Formula; Space group; System; Method; Calculated energy band gap [eV]; measured
In2Ga4O9; P-3c1; -; G0W0 with spin-orbit coupling; 4.16; -
Mg6Se5S; C2/m; -; HSE; 2.80; -
In1 Se1; R-3m, no. 166; -; HSE; 1.11; In1 Se1 (hexagonal): band gap 1.32 eV (30 K)
antifluorite Ca2Sn; -; -; HSE; 1.04; Ca2Sn (Pnma): band gap 0.9 eV (298 K, from conductivity slope or optical absorption edge, not stated which)
In3 La1 S6; P21/m, no. 11; -; r²SCAN+rVV10; 1.55; -
LiTeBr4; Cccm; no spin; r²SCAN+rVV10; 0.00; -
Mg1 N16 Y7 Zr8; P-1, no. 2; -; r²SCAN; 0.00; -
Co3InSnS2; R-3m; -; HSE; 0.70; -
Be32 O1 Se31; P-43m, no. 215; -; HSE; 3.42; -
Hg2 O4 W1; C2/c, no. 15; -; HSE; 2.63; -
O15 Sr3 Ta5; P4/mbm, no. 127; -; HSE; 0.00; -
Ba2 Mg7; R-3m, no. 166; -; r²SCAN; 0.00; -